Simulation summary

Mg6SiZn (space group #200) | DFT-HSE06 | calculated energy band gap: 0.00 eV
low-pressure magnesium boron nitride, at 8 GPa | DFT-PBEsol (remark: without LO-TO splitting) | highest-frequency Γ mode without LO–TO splitting: 1863 cm⁻¹